Simulation summary

amorphous Al2O3 with 7.2 F per nm², surface Al atom (bonded to F and 4 O, and to N of the adsorbate; 1.7 Å below the adsorbate-free surface's top heavy atom) beside intact adsorbed NH3, coverage 0.90 per nm² / r2SCAN ΔSCF on r2SCAN+rVV10 geometries (remark: its lab check passed, but had no case like this; one small patch, and a learned potential made the glass; the surface is metastable, as it has a lower form; its calibration, in a metal, may not carry over; a bond of the surface opens) / Al 2p3/2 core-electron binding energy (CEBE) from the adsorbate-free substrate's vacuum level on a scale anchored to one measured line: 81.73 eV
HI adsorbed on Si-terminated ZrSi2(021) (axes c < a < b) / optB88-vdW//rev-vdW-DF2 (remark: the same calculation in rev-vdW-DF2 missed its lab check on binding energies) / adsorption Gibbs free energy ΔG_ads(T, p) at T = 200 °C and p = 10 Pa, harmonic approximation: 0.58 eV / adsorption Gibbs free energy ΔG_ads(T, p) at T = 300 °C and p = 10 Pa, harmonic approximation: 0.80 eV / adsorption Gibbs free energy ΔG_ads(T, p) at T = 400 °C and p = 10 Pa, harmonic approximation: 1.02 eV
2H-MoS2 (P63/mmc) with V on 12.5% of the Mo sites (2.3×10²¹ cm⁻³), bulk layered crystal, periodic array of neutral dopants, at the undoped r2SCAN+rVV10 lattice, no spin-orbit coupling / HSE06 on r2SCAN+rVV10 geometries (remark: this method missed its lab check) / computed doping-induced band gap change between the host-like band edges: -0.243 eV
gas-phase dissociative electron attachment e⁻ + CuCp → Cu⁻ + Cp / CCSD(T)//ωB97X-D3(BJ) (remark: not checked against measurements) / 0 K thermochemical threshold energy: 1.40 eV
α-quartz SiO2 (P3221), C on O's site next to P on Si's site, charge +1, spin 1, about C1 symmetry, nucleus: O with 1 P at 1.53 Å and 1 Si at 1.68 Å, 2.65 Å from the atom with the most spin / HSE06 / ¹⁷O HFC principal value Aii (lowest in magnitude): -0.41 MHz / ¹⁷O A-tensor eigenvalue of intermediate magnitude: 1.31 MHz / oxygen-17 hyperfine interaction tensor eigenvalue farthest from zero: -7.29 MHz / A_iso^core(¹⁷O): 2.49 MHz
cubic Rh(5 0 1) surface (Fm-3m), non-reconstructed, misoriented from the (100) plane / r2SCAN+rVV10 on rescaled PBEsol geometries (remark: not checked against measurements) / work function φ: 4.9 eV; vs measured: Rh (fcc, Fm-3m): work function = 4.98 eV (298 K)
3-atom W cluster on the unpassivated (001) surface of β-Mo2N-type tetragonal W2N, lowest-energy structure found, unreacted with the surface / RPBE (remark: the same calculation in r2SCAN+rVV10 missed its lab check; rests on an intact structure that is metastable against reacting with the surface; the surface is metastable, as it has a lower form) / cluster binding energy per atom vs. separated adatoms on the surface (positive = bound): 0.58 eV / adatom detachment energy (one atom, final state an isolated adatom): 1.37 eV / per-atom energy with the bulk metal as zero: 1.92 eV / Eb/n relative to isolated gas-phase atoms (positive = bound): 5.74 eV
the gas-phase dissociative ionization e⁻ + MoOI2 → MoI2⁺ + O + 2 e⁻ / B2GP-PLYP-D3(BJ)//ωB97X-D3(BJ) (remark: not checked against measurements) / 0 K thermochemical threshold energy: 14.81 eV
monoclinic ZrO2 (P21/c), S_O center, charge state +2, at the O site coordinated by 3 Zr at 2.05–2.16 Å / r2SCAN (remark: such values missed their lab check, which had only other elements) / initial-state Zr 3d BE shift vs. pristine bulk (one atom at 2.3 Å from the defect center, lower-valued of 2 distinct environments there): 0.34 eV / Zr 3d BE shift vs. defect-free bulk in the initial-state approximation (single atom 2.3 Å from the defect centre, higher-valued of 2 environments at this distance): 0.42 eV / initial-state Zr 3d BE shift vs. pristine bulk (one atom, 2.8 Å from defect center): 0.46 eV / initial-state Zr 3d BE shift vs. pristine bulk (one atom, 3.2 Å from defect center): 0.47 eV
Mo substituting for Si at the coincidence interface of tetragonal MoSi2(110) with N-terminated TiN(111), one antisite atom per 0.71 nm², 4:9 coincidence of surface cells, 0.1° rotation, TiN strained by 0.9% and 0.6% / PBEsol (remark: the same calculation in r2SCAN missed its lab check; an idealized interface, with no sites tried inside the TiN; the fracture surfaces are metastable) / Rice–Wang ΔW_sep per antisite atom, antisite on the TiN fracture surface (negative = embrittling): -0.82 eV
gaseous VO(NH2), name: amidooxovanadium / ωB97M-V//ωB97X-D3(BJ) / spin multiplicity of the ground state: 3
R-type 2L-MoSe2 in a sliding-induced stacking transition from AbA BcB to AbA CaC, anion sites in capitals, lowest plane first, at a biaxial strain of -1% / LDA (remark: the same calculation in r2SCAN+rVV10 missed its lab check) / width of a shear domain wall in the Frenkel–Kontorova model: 3.65 nm
4H-polytype SiC(11-20) otherwise covered by H, reaction SiF4(g) → SiF3* + F* (dissociative adsorption; SiF3 goes to the C atom and F to the Si atom) at two bonded surface atoms (bare Si and bare C), surface supercell of 1.07 nm² / RPBE//r2SCAN+rVV10 (remark: r2SCAN+rVV10 missed its lab check on barriers) / barrier height referenced to the adsorbed state: 0.42 eV / ΔETS with reactants at infinite separation as reference: 0.57 eV / reverse barrier: 2.13 eV / overall barrier height, largest energy difference between any state and a later, higher one: 0.57 eV
CH2NC adsorbed on Si-terminated CoSi2(111) / optB88-vdW//rev-vdW-DF2 (remark: the same calculation in rev-vdW-DF2 missed its lab check) / ΔEf (vs. CH4(g), NH3(g), H2(g)): 3.42 eV
a-InGaZnO4 obtained at a quenching rate of 3 K ps⁻¹, O atom (bonded to 2 In and 2 Zn at 1.93 to 2.34 Å), pristine, quenched model 1 / r2SCAN with semicore states (remark: such values missed their lab check; a learned potential made the glass) / electric quadrupole coupling constant C_Q of the O-17 nucleus: 2.21 MHz
diamond cubic Si, Ga_Si–Mn_i complex, most favourable atomic arrangement for each defect charge / HSE06 / relaxation volume of the defect with charge 0: 9.7 Å³ / (dE_f/dε_∥)_min over orientations, (001) biaxial strain, tension positive, q = 0: -81 meV/% / max. slope of formation energy vs. (001) biaxial tensile strain across orientational variants of the defect, charge 0: -71 meV/% / lowest slope of formation energy vs. tensile strain among defect orientations, uniaxial stress along [110], charge 0: -40 meV/% / strain sensitivity of the defect formation energy under [110] uniaxial tensile stress, signed maximum over orientations (q = 0): -27 meV/%
non-crystalline TiO2 with 4.1 surface OH groups per square nanometer, reaction O-[C5H13O2Si]* + MoCl5 → O-MoCl4* + [C5H13O2Si]Cl at a full inhibitor layer of trimethoxy(propyl)silane (bound by Si(nPr)(OMe)3 + H* → SiC5H13O2* + CH4O; 2.0 per nm²), supercell area of 1.46 nm² / optB88-vdW//r2SCAN+rVV10 (remark: not checked against measurements; one patch of a glass that a learned potential made) / E(adsorbed products) − E(separated reactants): -1.26 eV / reaction energy from the separated reactants to the separated products: -0.33 eV
amorphous SiOCN with 11% H (modelled as Si40O40N18C10H14), reaction Si-N + H2O → Si-OH + H-N of one molecule with one Si-N bond, at one 1.73 Å bond picked for a low transition state, with the attacked Si bonded to 2 O, 1 N and 1 C, and the leaving N to 3 Si at angles of 107° and 135° to the bond / r2SCAN on r2SCAN+rVV10 geometries (remark: the same calculation in r2SCAN+rVV10 missed its lab check on reaction energies; the glass is a bond-switching model; the attacked bond doesn't fully break) / reaction energy relative to the gas-phase molecule and the pristine glass (negative = exothermic): 0.42 eV
gas-phase ion-pair formation e⁻ + C6H5Br → Ph⁺ + Br⁻ + e⁻, parent molecule: bromobenzene / PBE0-D3(BJ)//ωB97X-D3(BJ) (remark: not checked against measurements) / 0 K thermochemical threshold energy: 8.47 eV
lone rhodium adatom on suspended monolayer graphene with a carbon monovacancy, transition state for permeation through the layer / r2SCAN+rVV10 (remark: the spin state depends on the k-mesh) / Hirshfeld magnetic moment of Rh: 0.10 μ_B / total spin moment of the cell: 0 μ_B
wurtzite ZnO (P63mc), Sb_Zn center, charge +1, atom: O with 1 Sb at 2.04 Å and 3 Zn at 2.08 to 2.09 Å, 2.0 Å from the defect / r2SCAN ΔSCF (remark: such values missed their lab check) / O 1s core-level binding energy shift from the defect-free crystal: 1.06 eV / initial-state component of the oxygen 1s XPS chemical shift, referenced to the defect-free host: 1.42 eV / final-state relaxation contribution to the O 1s BE shift from the perfect-lattice value: -0.36 eV
Ag_Si substitutional defect at the (011) twin boundary in C54-type TiSi2, Γ = 1/1.13 atoms/nm², orthorhombic axes labelled so that a < b < c / RPBE (remark: not checked against measurements) / segregation energy at the most stable site, relative to a substitutional site in bulk TiSi2 (negative = favorable segregation): -0.33 eV
amorphous ternary oxide containing indium and zinc in a mole ratio of 2 to 1, O atom (bonded to 2 In and 1 Zn; 3.84 Å from the defect) at an O vacancy (charge 0; the missing O was bonded to 3 In; nearest metals In at 1.4 Å, In at 2.1 Å, In at 2.4 Å, In at 3.3 Å and In at 3.3 Å) / r2SCAN (remark: not checked against measurements; a learned potential made the glass; with the core hole its sign may differ) / initial-state ΔBE(O 1s) vs. the O mean in the defect-free film: -0.79 eV / initial-state O 1s core-level shift (CLS) from the same atom's binding energy in the pristine structure: -0.12 eV
the gas-phase protolysis Ti(N(CH3)2)4 + CH3OH → Ti(N(CH3)2)3(CH3O) + HN(CH3)2 / ωB97X-D3(BJ) / entropy of activation at 298 K and 1 bar (singlet pathway, from separated reactants): -186.0 J/(mol K) / zero-point energy correction to the activation enthalpy from separated reactants (singlet pathway): 0.2 kJ/mol
Hf0.5Zr0.5O2:Lu (Pca2₁, 6.25% cation-site substitution, 1.56% of O sites vacant for charge balance), (001) film, equibiaxial strain 0%, one SQS realization, cell contents Hf15Zr15Lu2O63 / r2SCAN+rVV10 / effective number of nearest neighbors of O: 3.4 / mean bond distance of O to its bonded neighbours: 2.139 angstrom
gas-phase reaction BiBr3 + H2O → BiBr2(OH) + HBr / ωB97M(2)//PBE0-D3(BJ) (remark: not checked against measurements) / ΔH(298 K) of reaction: 76.0 kJ/mol
monoclinic HfO2 (P21/c), Ru_i center, charge +3, spin 1/2, about Ci symmetry, nucleus: Ru with 6 O at 1.98 to 2.18 Å and 2 Hf at 2.58 Å, part of the defect and with the most spin / DD-PBE0 on HSE06 geometries (remark: not checked against measurements) / e²Qq/h for ¹⁰¹Ru: 187 MHz
wurtzite GaN with In on 16.7% of the cation sites, (0001) film at -1% biaxial strain, one quasi-random Ga40In8N48 cell, single domain / LDA (remark: the same calculation in r2SCAN+rVV10 missed its lab check) / d33,f (clamped film, out-of-plane): 2.02 pm/V
gaseous Ru(OAc), name: (acetato)ruthenium / B2GP-PLYP-D3(BJ)//ωB97X-D3(BJ) (remark: not checked against measurements) / vertical ionization energy: 7.89 eV / first adiabatic ionization energy: 7.42 eV / adiabatic EA: 1.00 eV
PSG with a cation fraction P/(P + Si) of 1/9 (model Si32P4O74), reaction P=O + NH3 → P(NH2)-OH of one molecule with one P=O bond, at one 1.45 Å bond picked as typical, with the attacked P bonded to 4 O, and the double bond's O to 1 P / r2SCAN+rVV10 (remark: the glass is a bond-switching model; other bonds change too) / zero-point energy correction to the reaction energy (relative to the free gas and the empty glass): 0.15 eV
gaseous HfCl(NH2)2, name: diamidochlorohafnium / ωB97X-D3(BJ) / distance between the hafnium and chlorine atoms: 2.368 angstrom / center–ligand internuclear distance R(Hf–N): 2.027 angstrom / smallest Cl–Hf–N bond angle: 122 deg / maximum Cl-Hf-N angle: 123 deg / N-Hf-N bond angle: 115 deg
arsenic diffusion in bulk face-centered cubic copper / RPBE (remark: the same calculation in r2SCAN missed its lab check) / ΔE_sub of As relative to the most stable As state there: 0.00 eV / energy of substitutional As paired with an Cu-site vacancy, relative to the lowest-energy As state there: 0.75 eV